Q: What does ωB97M-V/SMD//B3LYP-D4 with no outer waters give for aqueous [Zr(H3SiO4)(OH)3(H2O)2] (distorted octahedral, singlet, ligand bound by 1 O, protonated at O ×3; ligand, in any protonation state: silicate)?
A: The net atomic charge of zirconium from intrinsic atomic orbitals is 1.72 e, the H3SiO4 ligand charge (IAO) is -0.66 e, the average intrinsic atomic orbital (IAO) charge per OH ligand is -0.46 e, the mean IAO fragment charge per aquo ligand is 0.16 e and the maximum hydrogen IAO charge is 0.437 e.

Q: What does ωB97M-V/SMD//B3LYP-D4 with no outer waters give for [ZrCl(OH)3(H2O)2] dissolved in water (singlet with a distorted octahedral ligand arrangement)?
A: The net atomic charge of zirconium from intrinsic atomic orbitals is 1.62 e, the intrinsic atomic orbital (IAO) partial charge of the Cl ligand is -0.60 e, the mean IAO fragment charge per aquo ligand is 0.16 e, the average intrinsic atomic orbital (IAO) charge per OH ligand is -0.45 e and the maximum hydrogen IAO charge is 0.437 e.

Q: What does ωB97M-V/SMD//B3LYP-D4 with no outer waters give for aqueous-phase [Zr(C4H4O6)(H2O)6]2+ (square antiprismatic, singlet, ligand bound by 1 alcohol O and 1 carboxyl O, protonated at alcohol O and carboxyl O; ligand, in any protonation state: L-tartrate)?
A: The net atomic charge of zirconium from intrinsic atomic orbitals is 1.81 e, the intrinsic atomic orbital charge on the L-tartrate ligand is -0.99 e, the mean IAO fragment charge per aquo ligand is 0.20 e and the maximum hydrogen IAO charge is 0.447 e.

Q: What does ωB97M-V/SMD//B3LYP-D4 with no outer waters give for aqueous-phase [Zr(C2H6O7P2)(H2O)6]2+ (square antiprismatic, singlet, ligand bound by 2 phosphoryl O, protonated at alcohol O and phosphoryl O ×2; ligand, in any protonation state: 1-hydroxyethane-1,1-diphosphonate)?
A: The net atomic charge of zirconium from intrinsic atomic orbitals is 1.83 e, the intrinsic atomic orbital charge on the 1-hydroxyethane-1,1-diphosphonate ligand is -1.04 e, the mean IAO fragment charge per aquo ligand is 0.20 e and the maximum hydrogen IAO charge is 0.449 e.

Task: estimate the ωB97M-V/SMD//B3LYP-D4 with no outer waters result for aqueous [Zr(C2H5NO2)(OH)2(H2O)4]²⁺ (distorted dodecahedral, singlet, ligand bound by 2 carboxyl O, protonated at amine N; ligand, in any protonation state: glycinate).
Answer: net atomic charge of zirconium from intrinsic atomic orbitals 1.75 e, intrinsic atomic orbital charge on the glycinate ligand 0.39 e, mean IAO fragment charge per aquo ligand 0.19 e, average intrinsic atomic orbital (IAO) charge per OH ligand -0.45 e and maximum hydrogen IAO charge 0.440 e

Task: estimate the ωB97M-V/SMD//B3LYP-D4 with no outer waters result for [Zr(CH3O3S)(OH)3(H2O)2] dissolved in water (distorted octahedral, singlet, ligand bound by 1 sulfuryl O; ligand, in any protonation state: methanesulfonate).
Answer: net atomic charge of zirconium from intrinsic atomic orbitals 1.71 e, intrinsic atomic orbital charge on the methanesulfonate ligand -0.63 e, average intrinsic atomic orbital (IAO) charge per OH ligand -0.44 e, mean IAO fragment charge per aquo ligand 0.12 e and maximum hydrogen IAO charge 0.437 e

Q: What does ωB97M-V/SMD//B3LYP-D4 with no outer waters give for the aqueous [ZrCl3(OH)2(H2O)]⁻ ion (octahedral, S = 0)?
A: The net atomic charge of zirconium from intrinsic atomic orbitals is 1.43 e, the mean IAO partial charge on the Cl ligands is -0.58 e, the average intrinsic atomic orbital (IAO) charge per OH ligand is -0.41 e, the intrinsic atomic orbital (IAO) charge of the aqua ligand is 0.16 e and the maximum hydrogen IAO charge is 0.436 e.